With transition-state theory on r²SCAN+rVV10, we obtain for the reaction MoCl5 → MoCl4* + Cl* at a full inhibitor layer of pyridine (bound by pyridine → C5H4N* + ½ H2; 4.7 per nm²) on bare tungsten(110) (1.48 nm² slab cell, gas phase at 10 Pa) (remark: not checked against measurements; each molecule is taken to wait as the bound ion; from a constrained structure, not a true saddle; the adsorbed precursor is ionized, so this holds only at about one per cell; the inhibitors move aside, over an unknown barrier; the top may be a constrained point on the way into the layer; with estimated vibrations) an E$_{a}$(from adsorbed state, 400 °C) in the Arrhenius rate law of 0.92 eV, a base-10 logarithm of the Arrhenius A factor for reaction from the adsorbed precursor state in s⁻¹ at 400 °C of 12.2, a log10 of the rate constant from the adsorbed state in s⁻¹ at 400 °C of 5.3 and a base-10 logarithm of the per-site forward rate in s⁻¹ at 400 °C, assuming no reverse reaction of 4.1.
With transition-state theory on r²SCAN+rVV10, we obtain for the reaction AlHMe2 → C2H6Al* + H* (by C-H scission, on the surface's metal atoms; AlHMe2 = hydridodimethylaluminium) on pristine TiN(100) (1.16 nm² slab cell, gas phase at 10 Pa) (remark: this method missed its lab check on sticking probabilities) an E$_{a}$(from adsorbed state, 250 °C) in the Arrhenius rate law of 1.70 eV, a base-10 logarithm of the Arrhenius A factor for reaction from the adsorbed precursor state in s⁻¹ at 250 °C of 12.5, a log10 of the rate constant from the adsorbed state in s⁻¹ at 250 °C of -4.0, a base-10 logarithm of the reverse rate coefficient in s⁻¹ at 250 °C of 5.7 and a log10 of the reaction probability per impingement at T = 250 °C of -0.1.
With transition-state theory on rev-vdW-DF2//r²SCAN+rVV10, we obtain for the reaction O-H* + MoO2Br2 → O-MoO2Br* + HBr at a full inhibitor layer of bis(dimethylamino)dimethylsilane (bound by SiMe2(NMe2)2 + H* → SiC4H12N* + C2H7N; 1.8 per nm²), less one molecule per cell, on amorphous Al$_{2}$O$_{3}$ surface with an OH density of 7.2 nm⁻² (1.11 nm² slab cell, gas phase at 10 Pa) (remark: not checked against measurements; one patch of a glass that a learned potential made; the slab has a lower form; with estimated vibrations) an E$_{a}$(from adsorbed state, 400 °C) in the Arrhenius rate law of 0.64 eV, a log10 of the rate constant from the adsorbed state in s⁻¹ at 400 °C of 8.4, a base-10 logarithm of the reverse rate coefficient in s⁻¹ at 400 °C of 9.0, an E$_{a}$ for desorption of the gaseous product (Arrhenius, 400 °C) of 0.24 eV, a log10 of the first-order rate constant for desorption of the gaseous product in s⁻¹ at 400 °C of 13.0 and a log10 of the reaction probability per impingement at T = 400 °C of -1.2.
With transition-state theory on optB88-vdW//r²SCAN+rVV10, we obtain for the reaction N-H* + Ru(tmm)(CO)3 → N-Ru(CO)3(tmm·H)* (Ru(tmm)(CO)3 = tricarbonyl(trimethylenemethane)ruthenium) on amorphous Si3N4 with 4.3 F and 4.3 NH per nm² (1.16 nm² cell, gas at 10 Pa) (remark: r2SCAN+rVV10 missed its lab check on sticking probabilities; its edge-sharing tetrahedra may be unusually reactive; one patch of a glass that a learned potential made; the saddle may be that of another motion; the slab has a lower form) an E$_{a}$(from adsorbed state, 250 °C) in the Arrhenius rate law of 1.36 eV, a log10 of the rate constant from the adsorbed state in s⁻¹ at 250 °C of -0.6, a base-10 logarithm of the reverse rate coefficient in s⁻¹ at 250 °C of 2.5 and a base-10 logarithm of the per-site forward rate in s⁻¹ at 250 °C, assuming no reverse reaction of -6.8.